Computed values

At the DFT (r2SCAN) level, a (100) film of Fe2O3 (about 10 Å thick, with Co for the outermost Fe) (remark: doubtful: the cell isn't fully relaxed) shows a WF of 5.39 eV. At the hybrid DFT (HSE06) level, the (0001) surface of AuAl (space group P6_3/mcm) (4.8-Å-thick slab) (remark: doubtful: it includes the strain energy of another functional's geometry) shows a surface energy of 1.01 J/m². At the r²SCAN+SOC level, the (100) surface of LaPdGeP (space group P4/nmm) (6.2-Å-thick slab) shows a D(E) averaged from about 0.2 eV below to about 0.2 eV above E_F of 0.536 states/eV per atom. According to hybrid DFT (HSE06), the point defect Nb_{Mo} in VMoSb4 (space group Cm) (1/6 substitution) has an energy of substitution of -0.99 eV. At the DFT (PBEsol) level, Cl substituting for Se (site 3 of 5) in Pb2Sn4SSe5 (space group P1) (1 in 10) shows a unit-cell edge length a of 4.228 Å, a length of lattice vector b of 7.354 Å, a length of lattice vector c of 11.16 Å, a mean dopant–neighbour distance over the 6 closest atoms of 3.079 Å and a per-atom volume change ΔV/V_0 of 0.995 %. According to SCAN, Sn4GeSi3 (space group P1) has a D(E) averaged from about 0.4 eV below to about 0.4 eV above E_F of 0.071 states/eV per atom. At the DFT (r2SCAN) level, the (10-10) surface of ScCo2 (space group P6_3/mmc) (4.1-Å-thick slab) shows a magnetic moment per atom of 0.96 μB per atom. According to DFT (PBEsol), the point defect Zn_{Cu} (site 2 of 5) in SrZrCu10 (space group Pmmm) (1/20 substitution) has a D(E) averaged from about 0.4 eV below to about 0.4 eV above E_F of 0.553 states/eV per atom. According to DFT (LDA), the (100) surface of ScZrIn (space group I4mm) (8.2-Å-thick slab) has a computed E_gap of 0.00 eV. According to DFT (PBEsol), the (010) surface of ScBi2S4Cl (space group C2/m) (9.8 Å film) has an IP of 5.77 eV. At the DFT (PBEsol) level, the (101) surface of AgAlSe2 (space group P4_2/m) (17.2-Å-thick slab) shows an IP of 5.88 eV. At the DFT (LDA) level, the (10-10) surface of GaAl2As3 (space group P63mc) (3.5 Å film) (remark: doubtful: it includes the strain energy of another functional's geometry) shows a surface energy of 0.65 J/m². At the PET-OMat-S (machine-learned potential) level, the (11-20) surface of Nb2WMoC4 (space group P3m1) (7.4-Å-thick slab) shows a surface energy of 2.89 J/m². At the DFT (r2SCAN) level, the point defect Ir_{Rh} in Hf3Rh2In3 (space group P-62m) (1/6 substitution) shows a unit-cell edge length a of 7.450 Å, a length of lattice vector c of 3.261 Å, a mean dopant–neighbour distance over the 11 closest atoms of 2.900 Å and a per-atom volume change ΔV/V_0 of 0.127 %. At the PET-MAD-S 1.6 (machine-learned potential) level, the point defect Nb_{Mo} in Ti6MoFe (space group I4/mmm) (1/4 substitution) shows an energy of substitution of 0.95 eV. At the hybrid DFT (HSE06) level, TaTi6Nb5Al12 (space group I4mm) (remark: doubtful: it includes the strain energy of another functional's geometry) shows a ΔH_f of -0.41 eV per atom.